Calculated properties

* Ni3Pt (Pmm2): r²SCAN net spin moment 0.68 μ_B/atom; vs experiment: Ni0.75Pt0.25 (alloy): saturation moment per atom 0.44 μB
* MnPd9Cu2 (P4/mmm): r²SCAN net spin moment 0.50 μ_B/atom
* Ba2ScIrO6 (Fm-3m): r²SCAN net spin moment 0.20 μ_B/atom
* Na3NpO4 (Fmmm): r2SCAN+U net spin moment 0.00 μ_B/atom
* Ti2CrRh5 (Pbam): r²SCAN net spin moment 0.34 μ_B/atom
* VPdPt (Imm2): r²SCAN net spin moment 0.00 μ_B/atom
* Ti3RuTe6 (R-3): r²SCAN net spin moment 0.19 μ_B/atom
* Ni5Cu2Zn2 (P-1): r²SCAN net spin moment 0.17 μ_B/atom
* C8H11FeO5 (P21/m): r2SCAN+rVV10 net spin moment 0.00 μ_B/atom
* Mo2Cr4Ga3C3 (C2/c): r²SCAN net spin moment 0.00 μ_B/atom
* Ba4SrAg (P21/m): r²SCAN net spin moment 0.14 μ_B/atom
* Eu2B5O9Cl (Pnn2): r²SCAN net spin moment 0.82 μ_B/atom
* SrLaMo2O8 (I-4): r2SCAN+U net spin moment 0.00 μ_B/atom
* InUBr6 (C2/m): r2SCAN+rVV10 net spin moment 0.00 μ_B/atom
* Fe2Pd6Ga (Fmmm): r²SCAN net spin moment 0.89 μ_B/atom
* Ag2PbCuBr6 (P1): r2SCAN+rVV10 net spin moment 0.10 μ_B/atom
* CrMnPd6 (P4/mmm): r²SCAN net spin moment 0.00 μ_B/atom
* Cs3PtO2 (Pnnm): r2SCAN+rVV10 net spin moment 0.00 μ_B/atom
* CsSrFeF6 (Imma): r2SCAN+U net spin moment 0.00 μ_B/atom
* SnV3S6 (P63/mcm): r²SCAN net spin moment 0.00 μ_B/atom
* Li2LaCeS4 (P2/m): r²SCAN net spin moment 0.12 μ_B/atom
* K3Na(BO3)2 (P-3m1): r²SCAN net spin moment 0.00 μ_B/atom
* Ba2PtInO6 (R-3m): r²SCAN net spin moment 0.10 μ_B/atom
* C12H12CoN4O4 (C2/c): r2SCAN+rVV10 net spin moment 0.00 μ_B/atom
* Nb2WO6 (P42/mnm): r2SCAN+U net spin moment 0.00 μ_B/atom
* Ba2PuO2(PO4)2 (C2/m): r²SCAN net spin moment 0.13 μ_B/atom
* CaLaSi2 (Pmc21): r²SCAN net spin moment 0.12 μ_B/atom
* cerium disilicide (I41/amd): r²SCAN net spin moment 0.30 μ_B/atom
* C7H5MnNO5 (P21/c): r2SCAN+rVV10 net spin moment 0.00 μ_B/atom
* C4H5CoN9 (P21/c): r2SCAN+rVV10 net spin moment 0.00 μ_B/atom
* Ac2ZnCoO6 (Fm-3m): r2SCAN+U net spin moment 0.00 μ_B/atom
* ScFeIn5 (P4/mmm): r²SCAN net spin moment 0.00 μ_B/atom